Computed values

Formula  Space group  System  Theory  Mean outward relaxation of the nearest neighbours around the defect [angstrom]  Largest displacement of a host atom [angstrom]
Mg15Sb  P-6m2  neutral Mg vacancy (site 2 of 5), 48-atom cell  r2SCAN meta-GGA  -0.027  0.044
Y8As3Te4S  R-3m  point defect V(Y)^{×} (next to 2 As, 1 S and 3 Te), 32-atom host supercell  r2SCAN meta-GGA  0.008  0.124
Y3N2  R-3m  point defect V(Y)^{×} (3-fold site), 35-atom host supercell  r2SCAN meta-GGA  0.202  0.202
Co3Pt5  Cmmm  point defect V(Pt)^{×} (site 3 of 3), 32-atom host supercell  r2SCAN meta-GGA  -0.048  0.068
Zr2Sn2PtS10  P-3m1  point defect V(S)^{×} (site 2 of 5), 45-atom host supercell  r²SCAN+D3(BJ)  -0.011  0.093
La8As3P3N  R-3m  neutral As vacancy, 30-atom cell  r2SCAN meta-GGA  0.064  0.448
ordered In0.5Ga0.5S0.375Se0.625  P3m1  point defect V(In)^{×} (site 4 of 4), 48-atom host supercell  rVV10  -0.078  0.960
In9Sn2Bi  P4/mmm  point defect Sn(In)^{×} (site 2 of 4), 24-atom host supercell  DFT (PBEsol)  -0.006  0.021
SrCa2Au  P4mm  point defect Sr(Ca)^{×} (next to 4 Au, 8 Ca and 1 Sr), 32-atom host supercell  DFT (PBEsol)  0.042  0.057
Ti4V3C2N5  P-1  point defect Vac(Ti)^{×} (site 1 of 2), 28-atom host supercell  r2SCAN meta-GGA  0.052  0.159
Ni2AuZn  P4/mmm  point defect Au(Zn)^{×}, 32-atom host supercell  r2SCAN meta-GGA  0.053  0.068
Mg3Y3IrCuZn  P3  neutral Y vacancy, 27-atom cell  r2SCAN meta-GGA  -0.056  0.439
AgAlSnTe4  I-4  point defect V(Te)^{×}, 35-atom host supercell  DFT (PBEsol)  -0.110  0.803
TiGa6  P63/mmc  neutral Ti-on-Ga antisite (site 1 of 2), 28-atom cell  r2SCAN meta-GGA  -0.005  0.147
ordered Hf0.75Ti0.25Bi  Pmmn  point defect Bi(Ti)^{×}, 32-atom host supercell  r²SCAN+D3(BJ)  0.164  0.304
ordered Si0.5Ge0.25Sn0.25  I212121  point defect Sn(Si)^{×} (next to 2 Ge and 2 Si), 32-atom host supercell  DFT (PBEsol)  0.169  0.175